Relaxed structures from a DFT study of Cu on Si's site at the Si core of the Frank partial of vacancy type in SiC (P63mc)

They can include metastable forms and reference structures, such as a clean host or a free molecule. Learned potentials proposed many of the starting structures, and made any amorphous part.

The defect in the dipole's cell (C360CuSi359, charge +1), relaxed in r2SCAN:
720
Lattice="15.9459 -19.0004 0.0069 16.0182 19.0004 0.1043 0 0 12.3107" pbc="T T T"
Si 19.47 -8.444 0.046
C 14.194 -6.485 0.047
C 19.475 -6.556 0.065
Si 15.979 -5.933 0.063
Si 21.229 -5.884 0.071
C 16.028 -4.061 0.094
C 21.24 -4.021 0.088
C 10.708 -3.704 0.063
Si 17.789 -3.446 0.097
Si 22.979 -3.365 0.085
Si 12.546 -3.335 0.095
C 17.872 -1.569 0.128
C 23.095 -1.506 0.103
Si 16.132 -0.941 0.141
Si 21.35 -0.944 0.14
C 8.992 2.863 0.117
C 14.305 3.408 0.15
C 19.524 3.412 0.128
Si 10.736 3.744 0.148
Si 21.282 3.971 0.126
Si 16.04 4.056 0.137
C 10.691 5.602 0.112
Si 7.117 5.743 0.065
C 21.294 5.834 0.094
C 16.017 5.927 0.112
Si 12.459 6.374 0.112
Si 17.775 6.571 0.105
C 7.127 7.651 0.064
C 12.47 8.252 0.093
C 17.772 8.46 0.086
Si 10.66 8.68 0.085
Si 15.993 9.078 0.087
C 10.664 10.562 0.066
C 12.691 -1.51 0.173
Si 10.98 -0.87 0.226
C 16.146 0.926 0.164
C 21.408 0.905 0.195
Si 14.4 1.549 0.189
Si 19.613 1.547 0.17
C 11.047 0.918 0.284
Si 9.225 1.024 0.394
Si 6.353 0.232 1.225
C 7.997 -3.315 1.407
Si 4.455 -2.305 1.423
C 4.491 -0.357 1.351
Si 0.793 0.319 1.442
C 16.782 -16.755 1.48
C 18.617 -14.202 1.524
C 13.237 -14.028 1.512
Si 15.036 -13.485 1.521
Si 20.406 -13.522 1.548
C 15.043 -11.567 1.547
C 9.729 -11.074 1.531
Si 13.291 -10.812 1.543
C 7.944 -8.378 1.505
Si 11.515 -8.138 1.542
C 6.164 -5.671 1.479
Si 7.968 -5.219 1.464
C 2.627 -2.902 1.453
C 25.37 0.395 1.462
Si 27.289 0.49 1.521
C 6.349 2.284 1.48
Si 2.663 2.875 1.475
C 20.401 -11.592 1.574
Si 18.607 -11.002 1.562
C 18.596 -9.101 1.58
C 13.266 -8.922 1.558
C 23.926 -8.752 1.601
Si 16.828 -8.46 1.576
Si 22.118 -8.316 1.595
C 16.841 -6.57 1.599
C 22.116 -6.448 1.607
C 11.518 -6.259 1.557
Si 18.606 -5.946 1.607
Si 13.338 -5.829 1.589
Si 23.869 -5.733 1.608
C 18.641 -4.07 1.63
C 13.396 -3.981 1.63
C 23.848 -3.918 1.613
Si 15.178 -3.42 1.637
Si 20.389 -3.417 1.631
Si 9.815 -3.009 1.605
Si 25.499 -2.992 1.599
C 29.118 -2.949 1.588
Si 24.231 -1.132 1.558
C 30.913 -0.31 1.568
C 27.381 2.535 1.588
Si 29.2 3.03 1.594
Si 8.039 3.305 1.63
Si 23.896 3.812 1.619
C 8.03 5.215 1.616
C 23.94 5.655 1.609
C 18.651 5.926 1.642
Si 25.757 6.041 1.63
Si 9.778 6.094 1.643
Si 15.127 6.536 1.647
Si 20.422 6.505 1.631
C 9.799 7.978 1.626
Si 7.983 8.369 1.605
C 15.126 8.421 1.629
C 20.422 8.386 1.617
Si 23.995 8.738 1.617
Si 13.329 8.941 1.628
Si 18.658 9.078 1.62
C 13.319 10.841 1.61
C 18.643 10.974 1.607
Si 11.51 11.301 1.602
Si 22.201 11.421 1.604
Si 16.858 11.633 1.606
C 11.494 13.221 1.59
C 16.841 13.553 1.59
Si 13.222 14.087 1.591
Si 18.637 14.174 1.582
Si 14.977 16.751 1.572
C 15.277 -1.555 1.677
C 20.478 -1.548 1.666
Si 13.549 -0.916 1.708
Si 18.728 -0.946 1.669
C 13.576 0.925 1.737
C 18.738 0.923 1.692
Si 16.983 1.561 1.694
C 11.685 3.32 1.697
C 22.114 3.349 1.676
C 16.911 3.435 1.674
Si 13.414 3.989 1.684
Si 18.654 4.053 1.665
C 13.376 5.839 1.654
C 9.95 -1.178 1.794
Si 11.833 1.506 1.796
Si 22.226 1.504 1.838
C 8.766 -0.068 2.042
C 7.283 -0.558 2.61
Si 7.179 -2.507 2.901
Si 3.566 0.304 2.926
Si 24.507 1.266 2.888
C 14.047 -16.691 3.025
Si 15.878 -16.099 3.026
Si 8.847 -7.841 3.044
C 8.832 -5.945 3.021
Si 5.311 -4.944 3.011
C 5.345 -3.002 2.972
C 1.722 -0.326 2.971
C 3.586 2.236 3.005
Si 5.404 2.906 3.028
C 15.915 -14.172 3.055
Si 17.714 -13.558 3.067
Si 12.388 -13.289 3.055
C 17.717 -11.639 3.095
C 12.384 -11.376 3.075
Si 15.943 -10.97 3.09
Si 21.264 -10.892 3.121
Si 10.64 -10.553 3.069
C 15.934 -9.074 3.109
C 21.251 -9.003 3.128
C 10.601 -8.667 3.076
Si 14.178 -8.363 3.103
Si 19.472 -8.442 3.124
Si 24.801 -8.052 3.144
C 19.478 -6.552 3.143
C 14.194 -6.485 3.125
C 24.803 -6.182 3.145
Si 15.979 -5.933 3.14
Si 21.234 -5.878 3.146
Si 10.66 -5.566 3.095
Si 26.524 -5.272 3.141
C 10.708 -3.704 3.141
Si 22.992 -3.333 3.14
C 26.493 -3.337 3.138
Si 28.172 -2.34 3.12
C 23.158 -1.425 3.125
C 28.094 -0.271 3.102
Si 29.98 0.35 3.105
C 24.717 3.089 3.124
Si 26.564 3.332 3.135
C 5.383 4.869 3.08
Si 7.118 5.742 3.143
Si 23.077 6.34 3.149
C 7.127 7.65 3.141
C 10.666 10.559 3.144
C 21.304 10.848 3.144
C 15.976 10.978 3.148
Si 14.175 11.55 3.146
Si 19.537 11.588 3.142
C 14.148 13.488 3.133
C 19.528 13.506 3.124
Si 15.929 14.185 3.128
C 15.906 16.113 3.113
Si 17.728 16.749 3.096
C 16.026 -4.061 3.171
C 21.251 -4.007 3.161
Si 17.787 -3.445 3.172
Si 12.546 -3.334 3.173
C 17.866 -1.569 3.2
C 12.692 -1.509 3.25
Si 16.127 -0.939 3.216
Si 21.36 -0.927 3.202
C 16.137 0.928 3.232
Si 19.55 1.55 3.249
C 8.992 2.863 3.195
C 14.302 3.408 3.226
C 19.501 3.419 3.21
Si 10.737 3.744 3.225
Si 21.253 3.994 3.197
Si 16.037 4.056 3.209
C 26.605 5.257 3.151
C 10.692 5.602 3.189
C 16.016 5.927 3.188
C 21.281 5.851 3.174
Si 12.46 6.372 3.19
Si 17.773 6.572 3.178
C 12.471 8.25 3.171
C 23.077 8.21 3.152
C 17.772 8.461 3.162
Si 10.662 8.678 3.162
Si 21.323 8.961 3.154
Si 15.993 9.078 3.164
Si 10.98 -0.87 3.303
C 21.284 0.908 3.315
Si 14.395 1.55 3.262
C 11.048 0.918 3.361
Si 9.226 1.024 3.471
Si 6.355 0.232 4.303
C 4.493 -0.357 4.43
Si 7.969 -5.219 4.542
C 7.998 -3.315 4.485
C 2.629 -2.903 4.531
Si 4.456 -2.305 4.501
Si 0.791 0.321 4.522
C 25.263 0.449 4.494
C 16.782 -16.754 4.56
C 18.617 -14.203 4.602
C 13.233 -14.035 4.59
Si 15.033 -13.488 4.598
Si 20.406 -13.522 4.627
C 15.04 -11.569 4.623
C 9.731 -11.092 4.601
Si 18.607 -11.001 4.64
Si 13.287 -10.818 4.619
C 13.265 -8.927 4.634
C 7.945 -8.383 4.583
Si 11.515 -8.138 4.619
C 11.519 -6.259 4.634
C 6.164 -5.673 4.557
Si 24.225 -1.119 4.643
C 30.893 -0.308 4.648
Si 27.197 0.529 4.598
C 6.35 2.284 4.558
Si 2.664 2.875 4.554
C 20.401 -11.593 4.652
C 18.596 -9.101 4.657
C 23.924 -8.755 4.68
Si 16.828 -8.46 4.653
Si 22.118 -8.316 4.672
C 16.841 -6.57 4.676
C 22.116 -6.446 4.683
Si 18.606 -5.946 4.684
Si 13.337 -5.829 4.666
Si 23.866 -5.724 4.679
C 18.64 -4.07 4.706
C 13.395 -3.98 4.707
C 23.841 -3.901 4.679
Si 15.177 -3.419 4.714
Si 20.389 -3.422 4.702
Si 9.816 -3.008 4.683
Si 25.496 -2.987 4.678
C 29.109 -2.938 4.666
C 20.479 -1.557 4.727
Si 18.719 -0.952 4.738
C 27.37 2.522 4.664
Si 29.195 3.027 4.67
Si 8.039 3.305 4.708
C 22.096 3.364 4.738
Si 23.888 3.809 4.662
Si 18.637 4.061 4.737
C 8.031 5.215 4.695
C 23.936 5.65 4.676
C 13.377 5.839 4.733
C 18.645 5.931 4.722
Si 25.761 6.012 4.689
Si 9.779 6.094 4.721
Si 15.128 6.535 4.725
Si 20.415 6.515 4.707
C 9.799 7.978 4.704
Si 7.982 8.367 4.683
C 15.127 8.42 4.707
C 20.42 8.392 4.697
Si 23.996 8.731 4.692
Si 13.331 8.939 4.706
Si 18.656 9.079 4.699
C 13.32 10.837 4.688
C 18.642 10.974 4.684
Si 11.512 11.295 4.683
Si 22.201 11.419 4.681
Si 16.858 11.632 4.684
C 11.496 13.212 4.675
C 16.842 13.552 4.668
Si 13.22 14.083 4.67
Si 18.638 14.174 4.66
Si 14.973 16.751 4.651
C 15.274 -1.554 4.754
Si 13.547 -0.915 4.786
C 13.576 0.927 4.814
C 18.683 0.918 4.767
Si 16.946 1.562 4.773
C 11.685 3.32 4.775
C 16.899 3.437 4.753
Si 13.414 3.989 4.762
C 9.952 -1.178 4.872
Si 11.832 1.506 4.874
Si 22.171 1.521 4.876
C 8.767 -0.068 5.12
C 7.285 -0.558 5.688
Si 24.445 1.287 5.937
C 5.346 -3.002 6.05
Si 7.18 -2.507 5.979
C 1.718 -0.327 6.047
Si 3.565 0.303 6.004
C 14.036 -16.692 6.105
Si 15.873 -16.101 6.105
C 15.911 -14.175 6.133
Si 17.712 -13.56 6.144
Si 12.383 -13.294 6.132
Si 10.638 -10.558 6.141
Si 8.847 -7.842 6.121
C 8.832 -5.945 6.098
Si 5.312 -4.945 6.088
C 3.584 2.235 6.084
Si 5.403 2.906 6.107
C 17.715 -11.64 6.172
C 12.381 -11.38 6.154
Si 15.942 -10.972 6.167
Si 21.264 -10.892 6.199
C 15.934 -9.075 6.185
C 21.251 -9.003 6.206
C 10.6 -8.67 6.151
Si 14.178 -8.363 6.178
Si 19.471 -8.443 6.202
Si 24.8 -8.051 6.219
C 19.477 -6.553 6.22
C 14.193 -6.486 6.202
C 24.8 -6.18 6.216
Si 15.978 -5.933 6.217
Si 21.232 -5.881 6.223
Si 10.66 -5.566 6.172
Si 26.519 -5.273 6.221
C 16.025 -4.061 6.248
C 21.245 -4.011 6.237
C 10.708 -3.704 6.219
Si 17.785 -3.447 6.249
Si 22.985 -3.337 6.214
C 26.482 -3.338 6.219
Si 28.152 -2.342 6.202
C 23.133 -1.431 6.198
C 28.015 -0.266 6.162
Si 29.955 0.355 6.187
C 24.7 3.091 6.181
Si 26.552 3.326 6.203
Si 21.241 4.013 6.244
C 5.383 4.868 6.159
C 26.598 5.25 6.226
Si 7.118 5.742 6.221
Si 23.08 6.331 6.224
C 7.127 7.65 6.22
C 12.471 8.25 6.249
C 23.078 8.203 6.23
C 17.772 8.461 6.242
Si 10.662 8.678 6.241
Si 21.323 8.959 6.234
Si 15.992 9.077 6.243
C 10.665 10.56 6.224
C 21.304 10.846 6.223
C 15.976 10.978 6.226
Si 14.175 11.549 6.223
Si 19.538 11.587 6.22
C 14.148 13.486 6.209
C 19.529 13.506 6.202
Si 15.929 14.184 6.204
C 15.904 16.113 6.188
Si 17.727 16.748 6.173
Si 12.547 -3.334 6.251
C 17.861 -1.569 6.275
C 12.693 -1.509 6.329
Si 21.335 -0.959 6.267
Si 16.123 -0.939 6.293
C 16.127 0.929 6.321
C 21.219 0.889 6.336
Si 14.388 1.55 6.346
Si 19.472 1.557 6.304
C 8.992 2.863 6.273
C 14.299 3.409 6.307
C 19.492 3.422 6.283
Si 10.737 3.744 6.304
Si 16.033 4.058 6.292
C 10.692 5.602 6.268
C 16.016 5.928 6.269
C 21.278 5.856 6.252
Si 12.46 6.372 6.268
Si 17.772 6.573 6.259
Si 10.981 -0.869 6.381
C 11.049 0.919 6.44
Si 9.226 1.024 6.55
Si 6.354 0.231 7.38
C 4.492 -0.358 7.507
C 16.774 -16.757 7.639
C 6.164 -5.673 7.634
Si 7.969 -5.219 7.619
C 7.998 -3.315 7.562
C 2.628 -2.904 7.608
Si 4.456 -2.306 7.578
Si 0.782 0.318 7.597
C 25.046 0.508 7.643
C 6.35 2.284 7.636
Si 2.66 2.873 7.633
C 18.615 -14.204 7.68
C 13.227 -14.036 7.669
Si 15.03 -13.49 7.676
Si 20.405 -13.523 7.705
C 15.04 -11.571 7.7
C 20.4 -11.592 7.73
C 9.723 -11.086 7.674
Si 18.606 -11.003 7.718
Si 13.288 -10.815 7.694
C 18.595 -9.102 7.734
C 13.265 -8.924 7.709
Si 16.827 -8.462 7.731
C 7.943 -8.382 7.66
Si 22.117 -8.316 7.749
Si 11.514 -8.14 7.695
C 11.518 -6.26 7.711
Si 13.337 -5.829 7.743
C 23.839 -3.909 7.749
C 29.108 -2.95 7.734
Si 24.159 -1.131 7.748
C 30.883 -0.312 7.719
Si 27.202 0.53 7.729
C 27.35 2.53 7.749
Si 23.905 3.773 7.738
C 16.842 13.552 7.745
Si 13.219 14.085 7.744
Si 18.638 14.173 7.737
Si 14.966 16.747 7.725
C 23.925 -8.752 7.758
C 16.839 -6.572 7.753
C 22.115 -6.446 7.76
Si 18.603 -5.949 7.762
Si 23.866 -5.727 7.753
C 18.634 -4.074 7.784
C 13.396 -3.98 7.785
Si 15.178 -3.42 7.793
Si 20.381 -3.431 7.779
Si 9.816 -3.008 7.761
Si 25.485 -2.973 7.757
C 15.277 -1.554 7.835
C 20.456 -1.563 7.795
Si 18.706 -0.953 7.816
Si 29.185 3.024 7.753
Si 8.039 3.305 7.786
C 16.904 3.437 7.835
C 22.092 3.35 7.803
Si 13.414 3.989 7.843
Si 18.643 4.062 7.824
C 8.03 5.215 7.772
C 23.929 5.624 7.758
C 13.376 5.839 7.812
C 18.648 5.93 7.803
Si 25.751 6.025 7.758
Si 9.778 6.094 7.798
Si 15.127 6.536 7.805
Si 20.418 6.511 7.793
C 9.798 7.978 7.782
Si 7.983 8.369 7.761
C 15.126 8.421 7.786
C 20.422 8.388 7.777
Si 23.994 8.733 7.768
Si 13.329 8.941 7.784
Si 18.657 9.078 7.778
C 13.319 10.84 7.766
C 18.643 10.974 7.763
Si 11.509 11.3 7.763
Si 22.201 11.42 7.759
Si 16.858 11.632 7.761
C 11.491 13.22 7.756
Si 13.548 -0.916 7.866
C 13.576 0.926 7.899
C 18.689 0.922 7.859
Si 16.945 1.562 7.861
Si 21.819 1.595 7.852
C 11.685 3.32 7.855
C 9.952 -1.178 7.95
Si 11.832 1.506 7.954
C 8.767 -0.068 8.198
C 7.284 -0.558 8.765
C 5.345 -3.002 9.127
Si 7.179 -2.507 9.056
C 1.716 -0.328 9.121
Si 3.563 0.303 9.08
C 14.016 -16.702 9.186
Si 15.861 -16.107 9.186
C 15.906 -14.178 9.211
Si 17.709 -13.562 9.222
Si 12.389 -13.274 9.208
C 17.714 -11.642 9.25
C 12.387 -11.366 9.231
Si 15.941 -10.972 9.244
Si 10.638 -10.556 9.218
C 10.6 -8.669 9.227
Si 8.846 -7.842 9.198
C 8.832 -5.945 9.176
Si 10.66 -5.567 9.249
Si 5.312 -4.945 9.166
C 28.053 -0.345 9.18
C 3.584 2.235 9.161
Si 5.403 2.905 9.184
C 5.382 4.868 9.236
Si 17.725 16.748 9.249
Si 21.264 -10.89 9.277
C 15.933 -9.076 9.263
C 21.251 -9 9.285
Si 14.178 -8.362 9.255
Si 19.47 -8.445 9.28
Si 24.798 -8.044 9.299
C 19.474 -6.558 9.298
C 14.193 -6.485 9.279
C 24.798 -6.169 9.297
Si 15.978 -5.933 9.295
Si 21.227 -5.887 9.301
Si 26.514 -5.255 9.302
C 16.026 -4.061 9.327
C 21.234 -4.024 9.315
C 10.708 -3.704 9.296
Si 17.787 -3.448 9.33
Si 22.97 -3.367 9.284
Si 12.547 -3.335 9.329
C 26.474 -3.311 9.298
Si 28.159 -2.32 9.267
C 23.069 -1.507 9.255
Si 21.32 -0.978 9.328
Si 29.926 0.334 9.266
Si 24.945 1.321 9.306
C 24.721 3.119 9.276
Si 26.565 3.423 9.28
C 26.6 5.312 9.291
C 10.692 5.602 9.345
Si 7.117 5.742 9.298
C 21.29 5.841 9.332
C 16.017 5.928 9.348
Si 23.088 6.329 9.307
Si 12.459 6.374 9.346
Si 17.774 6.572 9.34
C 7.127 7.65 9.297
C 23.082 8.201 9.308
C 12.469 8.252 9.327
C 17.772 8.46 9.32
Si 10.66 8.68 9.319
Si 21.325 8.958 9.312
Si 15.992 9.078 9.321
C 10.663 10.562 9.301
C 21.305 10.846 9.3
C 15.976 10.978 9.304
Si 14.175 11.552 9.301
Si 19.538 11.587 9.298
C 14.148 13.49 9.286
C 19.529 13.505 9.279
Si 15.928 14.185 9.281
C 15.903 16.112 9.263
C 17.869 -1.57 9.36
C 12.693 -1.51 9.407
Si 16.127 -0.94 9.376
C 16.137 0.927 9.407
C 21.326 0.882 9.409
Si 14.394 1.55 9.428
Si 19.52 1.553 9.398
C 8.992 2.863 9.351
C 14.303 3.408 9.386
C 19.513 3.416 9.365
Si 10.736 3.744 9.382
Si 21.267 3.994 9.379
Si 16.037 4.057 9.373
Si 10.98 -0.87 9.459
C 11.048 0.918 9.519
Si 9.225 1.024 9.628
Si 6.353 0.231 10.457
C 7.997 -3.315 10.64
C 4.492 -0.358 10.584
C 16.777 -16.758 10.713
C 13.222 -14.029 10.747
C 7.944 -8.38 10.737
C 6.164 -5.672 10.712
Si 7.968 -5.219 10.697
C 2.627 -2.903 10.685
Si 4.455 -2.305 10.655
Si 0.782 0.317 10.67
C 6.349 2.284 10.713
Si 2.66 2.873 10.708
C 18.615 -14.204 10.756
Si 15.03 -13.491 10.754
Si 20.405 -13.523 10.782
C 15.039 -11.57 10.779
C 20.4 -11.592 10.807
C 9.73 -11.076 10.758
Si 18.606 -11.003 10.795
Si 13.29 -10.809 10.773
C 18.595 -9.103 10.812
C 13.266 -8.921 10.788
C 23.925 -8.751 10.835
Si 16.827 -8.461 10.808
Si 22.121 -8.309 10.827
Si 11.514 -8.139 10.773
C 16.84 -6.571 10.831
C 22.121 -6.435 10.839
C 11.518 -6.259 10.789
Si 18.605 -5.948 10.84
Si 13.337 -5.83 10.821
Si 23.876 -5.702 10.836
C 23.852 -3.865 10.837
Si 9.815 -3.009 10.839
Si 25.497 -2.892 10.833
C 29.109 -2.939 10.812
Si 23.976 -1.114 10.827
C 30.892 -0.314 10.791
C 24.041 0.725 10.803
Cu 27.159 0.654 10.76
C 27.293 2.72 10.843
Si 29.171 3.015 10.837
Si 23.919 3.804 10.844
C 8.03 5.216 10.85
C 23.945 5.646 10.845
Si 7.982 8.37 10.838
Si 23.996 8.736 10.848
C 13.319 10.841 10.843
C 18.644 10.973 10.84
Si 11.51 11.302 10.837
Si 22.201 11.421 10.837
Si 16.858 11.632 10.839
C 11.494 13.22 10.826
C 16.842 13.553 10.822
Si 13.219 14.094 10.822
Si 18.638 14.174 10.814
Si 14.969 16.749 10.8
C 18.64 -4.071 10.863
C 13.396 -3.981 10.863
Si 15.178 -3.421 10.872
Si 20.39 -3.426 10.865
C 15.277 -1.556 10.914
C 20.483 -1.554 10.892
Si 18.728 -0.956 10.903
Si 13.549 -0.917 10.944
C 18.741 0.916 10.944
Si 22.238 1.468 10.936
Si 16.978 1.56 10.939
Si 8.039 3.305 10.863
C 11.686 3.32 10.932
C 22.145 3.314 10.889
C 16.913 3.434 10.911
Si 13.414 3.989 10.92
Si 18.654 4.055 10.908
C 13.376 5.839 10.889
C 18.652 5.926 10.879
Si 25.761 6.04 10.85
Si 9.778 6.095 10.876
Si 15.127 6.537 10.883
Si 20.423 6.506 10.873
C 9.798 7.979 10.86
C 15.125 8.421 10.863
C 20.424 8.385 10.853
Si 13.329 8.942 10.862
Si 18.658 9.077 10.855
C 9.95 -1.178 11.028
C 13.576 0.925 10.976
Si 11.832 1.506 11.032
C 8.766 -0.068 11.276
C 7.283 -0.558 11.843
Si 7.179 -2.507 12.134
Si 5.311 -4.944 12.244
C 5.345 -3.002 12.204
C 1.718 -0.327 12.198
Si 3.563 0.303 12.157
Si 25.023 1.325 12.227
C 3.585 2.235 12.237
C 14.033 -16.701 12.256
Si 15.868 -16.105 12.257
C 15.911 -14.175 12.287
Si 17.711 -13.56 12.299
Si 12.393 -13.269 12.294
C 17.715 -11.641 12.328
C 12.389 -11.362 12.309
Si 15.943 -10.971 12.323
Si 10.64 -10.552 12.302
C 15.933 -9.074 12.341
C 10.601 -8.666 12.307
Si 14.178 -8.362 12.335
Si 8.846 -7.84 12.277
C 8.831 -5.944 12.253
Si 10.66 -5.567 12.328
Si 29.956 0.328 12.335
Si 5.403 2.906 12.261
C 5.383 4.868 12.313
C 15.904 16.113 12.342
Si 17.726 16.749 12.327
Si 21.264 -10.89 12.353
C 21.251 -9 12.36
Si 24.8 -8.044 12.373
C 24.801 -6.17 12.373
Si 26.519 -5.253 12.366
C 26.487 -3.307 12.36
Si 28.182 -2.308 12.356
C 28.138 -0.331 12.37
C 24.727 3.11 12.393
Si 26.578 3.439 12.404
C 26.602 5.322 12.407
Si 23.085 6.338 12.387
C 23.081 8.208 12.386
Si 21.325 8.96 12.389
C 21.305 10.848 12.377
C 15.976 10.979 12.381
Si 14.175 11.553 12.378
Si 19.538 11.588 12.376
C 14.148 13.491 12.363
C 19.528 13.506 12.357
Si 15.928 14.186 12.359
